Computed values

Task: estimate the DFT-r2SCAN result for tetragonal Ca2Au3 (P4/mbm).
Answer: electrons per atom (filled shells, Au 5d) 9.8 and band centre from the Fermi level (filled shells, Au 5d) -4.65 eV

Task: estimate the r2SCAN+U+rVV10 result for monoclinic CsZnFe2Cl8 (C2/m).
Answer: electrons per atom (filled shells, Cl 3p) 5.6 and band centre from the Fermi level (filled shells, Cl 3p) -3.02 eV

Q: What does DFT-r2SCAN give for La8FeGa2 (C2/m)?
A: The electrons per atom (filled shells, Ga 4s) is 1.2, the band centre from the Fermi level (filled shells, Ga 4s) is -5.88 eV, the electrons per atom (filled shells, Ga 4p) is 2.1 and the band centre from the Fermi level (filled shells, Ga 4p) is -1.40 eV.

Q: What does DFT-r2SCAN give for monoclinic BiMoO4F (C2/m)?
A: The electrons per atom (filled shells, O 2p) is 4.8, the band centre from the valence band top (filled shells, O 2p) is -2.22 eV, the electrons per atom (filled shells, F 2p) is 5.6 and the band centre from the valence band top (filled shells, F 2p) is -2.69 eV.

Q: What does r2SCAN+rVV10 give for triclinic CsSb2Se4 (P-1)?
A: The electrons per atom (filled shells, Cs 5p) is 6.0, the band centre from the valence band top (filled shells, Cs 5p) is -8.31 eV, the electrons per atom (filled shells, Sb 5s) is 1.8, the band centre from the valence band top (filled shells, Sb 5s) is -8.58 eV, the electrons per atom (filled shells, Sb 5p) is 2.6 and the electrons per atom (filled shells, Se 4p) is 4.5.

Task: estimate the r2SCAN+rVV10 result for trigonal LaZn2Sb2 (P-3m1).
Answer: electrons per atom (filled shells, Sb 5s) 1.7, band centre from the Fermi level (filled shells, Sb 5s) -10.10 eV, electrons per atom (filled shells, Sb 5p) 4.2 and band centre from the Fermi level (filled shells, Sb 5p) -3.30 eV

Task: estimate the DFT-r2SCAN result for tetragonal CoRh2Pt9 (P4/mmm).
Answer: electrons per atom (filled shells, Co 3d) 7.5, band centre from the Fermi level (filled shells, Co 3d) -2.83 eV, electrons per atom (filled shells, Rh 4d) 8.2, band centre from the Fermi level (filled shells, Rh 4d) -2.62 eV, electrons per atom (filled shells, Pt 5d) 8.9 and band centre from the Fermi level (filled shells, Pt 5d) -3.64 eV

Q: What does DFT-r2SCAN give for tetragonal MnNi2AuN (P4/mmm)?
A: The electrons per atom (filled shells, N 2p) is 4.4 and the band centre from the Fermi level (filled shells, N 2p) is -6.05 eV.

Q: What does DFT-r2SCAN give for In2Zr2TiS6 (C2/m)?
A: The electrons per atom (filled shells, S 3p) is 4.6 and the band centre from the Fermi level (filled shells, S 3p) is -4.11 eV.

Q: What does r2SCAN+rVV10 give for tetragonal RbPb2Br5 (I4/mcm)?
A: The electrons per atom (filled shells, Rb 4p) is 6.0, the band centre from the valence band top (filled shells, Rb 4p) is -9.19 eV, the electrons per atom (filled shells, Pb 6s) is 2.0, the band centre from the valence band top (filled shells, Pb 6s) is -6.36 eV, the electrons per atom (filled shells, Pb 6p) is 1.4 and the electrons per atom (filled shells, Br 4p) is 5.5.

Q: What does DFT-r2SCAN give for LiCuNp2O2Se2 (P-4m2)?
A: The electrons per atom (filled shells, Cu 3d) is 9.8, the band centre from the valence band top (filled shells, Cu 3d) is -3.00 eV, the electrons per atom (filled shells, Np 6d) is 1.4, the band centre from the valence band top (filled shells, Np 6d) is -4.98 eV, the electrons per atom (filled shells, Np 5f) is 4.2 and the band centre from the valence band top (filled shells, Np 5f) is -0.53 eV.

Task: estimate the r2SCAN+rVV10 result for monoclinic C10H14O4Pd (P2_1/c).
Answer: electrons per atom (filled shells, O 2p) 4.6 and band centre from the valence band top (filled shells, O 2p) -4.81 eV

Q: What does r2SCAN+rVV10 give for rhombohedral NaGe3SbTe5 (R3m)?
A: The electrons per atom (filled shells, Ge 4s) is 1.9, the band centre from the valence band top (filled shells, Ge 4s) is -7.27 eV, the electrons per atom (filled shells, Ge 4p) is 2.2, the electrons per atom (filled shells, Sb 5s) is 1.9, the band centre from the valence band top (filled shells, Sb 5s) is -8.73 eV and the electrons per atom (filled shells, Sb 5p) is 2.7.

Task: estimate the r2SCAN+rVV10 result for hexagonal Rb3K3Te4S2 (P-62m).
Answer: electrons per atom (filled shells, Te 5p) 4.8, band centre from the valence band top (filled shells, Te 5p) -1.59 eV, electrons per atom (filled shells, S 3p) 4.8 and band centre from the valence band top (filled shells, S 3p) -2.27 eV

Task: estimate the r2SCAN+U result for trigonal TlMnPuBr6 (P-31c).
Answer: electrons per atom (filled shells, Pu 5f) 5.2, band centre from the valence band top (filled shells, Pu 5f) -0.57 eV, electrons per atom (filled shells, Br 4p) 5.4 and band centre from the valence band top (filled shells, Br 4p) -2.04 eV

Task: estimate the DFT-r2SCAN result for monoclinic Y2GaAl2 (C2/m).
Answer: electrons per atom (filled shells, Y 4d) 2.1, band centre from the Fermi level (filled shells, Y 4d) -1.78 eV, electrons per atom (filled shells, Ga 4s) 1.0, band centre from the Fermi level (filled shells, Ga 4s) -7.08 eV, electrons per atom (filled shells, Ga 4p) 2.4 and band centre from the Fermi level (filled shells, Ga 4p) -2.95 eV

Q: What does r2SCAN+rVV10 give for tetragonal La2PdAgSb4 (P-4m2)?
A: The electrons per atom (filled shells, Ag 4d) is 9.8, the band centre from the Fermi level (filled shells, Ag 4d) is -5.09 eV, the electrons per atom (filled shells, Sb 5s) is 1.6, the band centre from the Fermi level (filled shells, Sb 5s) is -9.22 eV, the electrons per atom (filled shells, Sb 5p) is 3.5 and the band centre from the Fermi level (filled shells, Sb 5p) is -2.57 eV.

Q: What does DFT-r2SCAN give for orthorhombic KEr2Cu3Se5 (Cmcm)?
A: The electrons per atom (filled shells, K 3p) is 6.0, the band centre from the valence band top (filled shells, K 3p) is -14.29 eV, the electrons per atom (filled shells, Er 5d) is 2.0, the electrons per atom (filled shells, Cu 3d) is 9.8, the band centre from the valence band top (filled shells, Cu 3d) is -2.09 eV and the electrons per atom (filled shells, Se 4p) is 4.8.

Task: estimate the r2SCAN+rVV10 result for hexagonal InTa3Se6 (P6_3/mcm).
Answer: electrons per atom (filled shells, In 5s) 1.8, band centre from the Fermi level (filled shells, In 5s) -3.35 eV, electrons per atom (filled shells, In 5p) 1.1, electrons per atom (filled shells, Ta 5d) 4.0, band centre from the Fermi level (filled shells, Ta 5d) -2.76 eV and electrons per atom (filled shells, Se 4p) 4.4

Task: estimate the DFT-r2SCAN result for orthorhombic K2B2Se3O10 (Pnma).
Answer: electrons per atom (filled shells, K 3p) 6.0, band centre from the valence band top (filled shells, K 3p) -10.90 eV, electrons per atom (filled shells, B 2p) 1.1, band centre from the valence band top (filled shells, B 2p) -5.75 eV, electrons per atom (filled shells, Se 4p) 2.2 and band centre from the valence band top (filled shells, Se 4p) -4.66 eV

Task: estimate the DFT-r2SCAN result for tetragonal Nb5W4Rh (P4/mmm).
Answer: electrons per atom (filled shells, Nb 4d) 4.2, band centre from the Fermi level (filled shells, Nb 4d) -2.47 eV, electrons per atom (filled shells, W 5d) 4.9, band centre from the Fermi level (filled shells, W 5d) -2.19 eV, electrons per atom (filled shells, Rh 4d) 8.2 and band centre from the Fermi level (filled shells, Rh 4d) -3.42 eV

Q: What does r2SCAN+U give for trigonal TlSrUCl6 (P-31c)?
A: The electrons per atom (filled shells, Cl 3p) is 5.5 and the band centre from the valence band top (filled shells, Cl 3p) is -4.05 eV.

Q: What does DFT-r2SCAN give for orthorhombic CaIrGaAl (Cmc2_1)?
A: The electrons per atom (filled shells, Al 3p) is 2.2 and the band centre from the Fermi level (filled shells, Al 3p) is -3.16 eV.

Q: What does r2SCAN+rVV10 give for NaTcH2Cl8 (C2/m)?
A: The electrons per atom (filled shells, Tc 4d) is 5.0, the band centre from the Fermi level (filled shells, Tc 4d) is -3.40 eV, the electrons per atom (filled shells, H 1s) is 0.4, the band centre from the Fermi level (filled shells, H 1s) is -5.50 eV, the electrons per atom (filled shells, Cl 3p) is 5.3 and the band centre from the Fermi level (filled shells, Cl 3p) is -2.16 eV.

Task: estimate the DFT-r2SCAN result for beta-Mn3Al9Si.
Answer: electrons per atom (filled shells, Mn 3d) 6.1, band centre from the Fermi level (filled shells, Mn 3d) -2.15 eV, electrons per atom (filled shells, Al 3p) 2.2, band centre from the Fermi level (filled shells, Al 3p) -4.34 eV, electrons per atom (filled shells, Si 3p) 2.9 and band centre from the Fermi level (filled shells, Si 3p) -4.93 eV

Task: estimate the r2SCAN+rVV10 result for rhombohedral Tl2PuBrCl4 (R-3m).
Answer: electrons per atom (filled shells, Br 4p) 5.4, band centre from the valence band top (filled shells, Br 4p) -2.11 eV, electrons per atom (filled shells, Cl 3p) 5.3 and band centre from the valence band top (filled shells, Cl 3p) -3.37 eV

Q: What does r2SCAN+rVV10 give for monoclinic C14H10IN (Cc)?
A: The electrons per atom (filled shells, I 5p) is 4.9 and the band centre from the valence band top (filled shells, I 5p) is -2.19 eV.

Task: estimate the DFT-r2SCAN result for Mg5Ni (C2/m).
Answer: electrons per atom (filled shells, Ni 3d) 9.2 and band centre from the Fermi level (filled shells, Ni 3d) -1.60 eV

Q: What does DFT-r2SCAN give for orthorhombic Mn2Zn6Al (Fmmm)?
A: The electrons per atom (filled shells, Mn 3d) is 5.9, the band centre from the Fermi level (filled shells, Mn 3d) is -2.62 eV, the electrons per atom (filled shells, Zn 3d) is 10, the band centre from the Fermi level (filled shells, Zn 3d) is -7.80 eV, the electrons per atom (filled shells, Al 3p) is 3.3 and the band centre from the Fermi level (filled shells, Al 3p) is -3.98 eV.

Task: estimate the DFT-r2SCAN result for Y2Pt4AuGe3 (P-4m2).
Answer: electrons per atom (filled shells, Ge 4s) 1.5, band centre from the Fermi level (filled shells, Ge 4s) -9.49 eV, electrons per atom (filled shells, Ge 4p) 3.0 and band centre from the Fermi level (filled shells, Ge 4p) -4.24 eV

Task: estimate the r2SCAN+rVV10 result for monoclinic La4SnBi2Se (P2/m).
Answer: electrons per atom (filled shells, La 5d) 2.0, band centre from the Fermi level (filled shells, La 5d) -2.03 eV, electrons per atom (filled shells, La 4f) 0.1, band centre from the Fermi level (filled shells, La 4f) -1.33 eV, electrons per atom (filled shells, Sn 5s) 1.4 and band centre from the Fermi level (filled shells, Sn 5s) -6.53 eV

Q: What does DFT-r2SCAN give for triclinic Mg4ZrN4 (P-1)?
A: The electrons per atom (filled shells, Zr 4d) is 2.3, the band centre from the valence band top (filled shells, Zr 4d) is -2.47 eV, the electrons per atom (filled shells, N 2p) is 4.7 and the band centre from the valence band top (filled shells, N 2p) is -1.78 eV.